* rhombohedral Al1 C1 V2 (space group R-3m, #166): r2SCAN meta-GGA computed energy band gap 0.0 eV; vs experimental value: Al1 C1 V2 (MAX phase, P63/mmc): band gap 0 eV (a metal, no gap)
* trigonal Li2 Nb6 O30 Ti7 (space group P3, #143): HSE06 hybrid DFT computed energy band gap 3.9 eV
* monoclinic S8 Si3 Zr1 (space group P2/m, #10): HSE06+D3(BJ) computed energy band gap 0.4 eV
* rutile GeO2 (space group P4_2/mnm, #136): GGA-PBEsol computed energy band gap 1.6 eV; vs experimental value: band gap 4.68 eV (rutile)
* orthorhombic O4 W1 Y1 (space group Cmmm, #65), biaxial ε∥ = +3%, (010) plane: r2SCAN meta-GGA computed energy band gap 0.0 eV
* triclinic As1 N3 O2 Si4 (space group P1, #1), ordered P1 structure with 46% unlike-atom pairs: evGW@r2SCAN computed energy band gap 5.4 eV
* LiMnSb (space group P4/nmm): PBEsol+DMFT (remark: not the ground state) computed energy band gap 0.0 eV
* trigonal C1 Lu2 N2 O2 (space group P-3m1, #164): r2SCAN-L computed energy band gap 4.0 eV
* MoAu3 (space group R-3m): TM computed energy band gap 0.0 eV
* Au7Cu (space group Cmmm): HISS (remark: doubtful: it relaxed to a cell whose proportions differ from the given one's by over 8%) computed energy band gap 0.0 eV
* rhombohedral Hf1 Ta1 Te6 Zr1 (space group R3, #146): r2SCAN+D3(BJ) computed energy band gap 0.0 eV
* orthorhombic Co1 Fe5 Pt6 (space group Cmmm, #65): PBEsol+DMFT computed energy band gap 0.0 eV
* tetragonal S (space group P4_12_12, #92), P = 4 GPa: r2SCAN+D3(BJ) computed energy band gap 0.0 eV; vs experimental value: S (Fddd) at ambient pressure: band gap 2.5 eV
* Ba4Sr3MgGe4 (space group Pm): r2SCAN0 computed energy band gap 1.2 eV
* HfNb6C2N5 (space group Imm2), at 8 GPa: HSE06 hybrid DFT computed energy band gap 0.0 eV
* tetragonal Cu2 Hf1 Rh4 Si1 (space group P4/mmm, #123): r2SCAN+SOC computed energy band gap 0.0 eV